Calculated properties

splitting of the silicon–nitrogen bond of SiF2-NH in the SiF2NH(SiH2NH)3 ring, a molecular model of silicon nitride, on reaction with OH⁻ in water, with 3 extra explicit solvent waters and 1 molar etchant, a second alternative (associative) to the lowest-lying pathway found | ωB97M-V/SMD//B3LYP-D4 (remark: this method missed its lab check; ωB97M-V's Si-N barriers are far below those from measured etch rates) | free energy of activation ΔG_act (25 °C, max. rise from reactants or any prior minimum): 63.8 kJ mol⁻¹
Ge-H bond breaking of GeH2(GeH3)-H, modeling germanium, by water with the help of NH3 in aqueous medium, 3 additional explicit water molecules, 1 M etchant, direct pathway without adduct formation | r2SCAN-D4/SMD//B3LYP-D4 (remark: this method missed its lab check; ωB97M-V's barriers for Ge and SiGe are far above those from measured etch rates) | free energy of activation ΔG_act (25 °C, max. rise from reactants or any prior minimum): 131.1 kJ mol⁻¹ | decadic logarithm of the Eyring–Polanyi rate per bond in s⁻¹ at 25 °C with etchant at 1 mol dm⁻³: -10.2
aqueous cleavage of the Si-H bond of Si-H at a corner of a ten-atom cage cut from silicon and capped with H, as on a (111) face (a cluster model of silicon) by F⁻ with NH4⁺, 1 M pre-complexed etchant, +3 explicit H2O, associative route | PBE0-D3(BJ)/SMD//B3LYP-D4 (remark: this method missed its lab check) | free energy of activation ΔG_act (25 °C, max. rise from reactants or any prior minimum): 125.7 kJ mol⁻¹ | log10(k_Eyring/s⁻¹) per bond at 25 °C with 1 mol/L pre-associated etchant: -9.2
the aqueous cleavage of the Si-O bond of Si(OH)2F-OSi(OH)3 (a cluster model of SiO2) by HF, 6 further explicit waters, etchant at 1 mol/L, an alternative to the lowest path found, associative path | PBE0-D3(BJ)/SMD//B3LYP-D4 (remark: this method missed its lab check) | free energy of activation ΔG_act (25 °C, max. rise from reactants or any prior minimum): 36.5 kJ mol⁻¹